Calculated properties

Task: estimate the DFT (PBE) result for orthorhombic BiSrBa in Imm2.
Answer: volume per atom 43.3 Å³/atom

Q: What does PET-OMat-S+D3(BJ) (machine-learned potential) give for monoclinic Zn2GeP2I2 in C2?
A: The volume per atom is 26.1 Å³/atom.

Q: What does SevenNet-0 (machine-learned potential) give for Pb2NI in R-3m?
A: The volume per atom is 27.0 Å³/atom.

Q: What does PBE+D4 give for orthorhombic AlB3P4 in Imm2?
A: The volume per atom is 17.0 Å³/atom.

Q: What does DFT (PBE) give for monoclinic InB3P2Sb2 in Pm?
A: The volume per atom is 18.1 Å³/atom.

Task: estimate the DFT (PBEsol) result for rhombohedral AlPd in R-3m.
Answer: volume per atom 14.5 Å³/atom

Q: What does r2SCAN meta-GGA give for L10 MnGa in P4/mmm (at 3 GPa)?
A: The volume per atom is 13.2 Å³/atom.

Q: What does r2SCAN meta-GGA give for Zr5C2N3 in C2/m?
A: The volume per atom is 12.5 Å³/atom.

Task: estimate the PET-MAD-S 1.6+D3(BJ) (machine-learned potential) result for rhombohedral Cd7S5Se2 in R3m (uniaxial strain ε = +2% along [1-100]).
Answer: volume per atom 26.0 Å³/atom

Task: estimate the PET-OMat-S (machine-learned potential) result for trigonal Co7Rh3 in P3m1 (under biaxial strain of +1% in the (0001) plane).
Answer: volume per atom 12.1 Å³/atom

Task: estimate the DFT-LDA result for Ni2Ga in P63/mmc.
Answer: volume per atom 11.1 Å³/atom

Task: estimate the DFT (PBEsol) result for Hf3Ti2NbN6 in Amm2 (+3% uniaxial strain along [100]).
Answer: volume per atom 10.9 Å³/atom

Q: What does DFT (PBE) give for triclinic Mn6TmS8 in P1?
A: The volume per atom is 15.8 Å³/atom.

Q: What does RPBE give for AgGaSSe in P1 (P1 order with 67% unlike pairs)?
A: The volume per atom is 25.6 Å³/atom.

Q: What does PBE+U give for monoclinic Sn3CoSr5O12 in Cm?
A: The volume per atom is 14.8 Å³/atom.

Q: What does rigid-ion Morse (force field) give for rhombohedral Zn3Mg2O5 in R3m?
A: The volume per atom is 11.8 Å³/atom.